Calculations on the reaction 3 Mo(C6H6)2(g) + SiH4(g) → Mo3Si(s) + 6 C6H6(g) + 2 H2(g) with r²SCAN+rVV10//rev-vdW-DF2 (remark: this method missed its lab check, putting depositions too far uphill) yield a ΔE<sub>elec</sub> of reaction of -5.99 eV, a reaction free energy ΔG(T = 200 °C, p<sub>i</sub> = 1 bar for each gas) of -8.80 eV, a reaction free energy ΔG(T = 300 °C, p<sub>i</sub> = 1 bar for each gas) of -9.38 eV and a reaction free energy ΔG(T = 400 °C, p<sub>i</sub> = 1 bar for each gas) of -9.96 eV.
With RPBE//rev-vdW-DF2, we obtain for the reaction NbF5(g) + Si2Cl6(g) + 11/2 H2(g) → NbSi2(s) + 6 HCl(g) + 5 HF(g) (remark: this method missed its lab check, putting depositions too far uphill) a ΔE<sub>elec</sub> of reaction of 7.06 eV, a reaction free energy ΔG(T = 200 °C, p<sub>i</sub> = 1 bar for each gas) of 4.88 eV, a reaction free energy ΔG(T = 300 °C, p<sub>i</sub> = 1 bar for each gas) of 4.37 eV and a reaction free energy ΔG(T = 400 °C, p<sub>i</sub> = 1 bar for each gas) of 3.86 eV.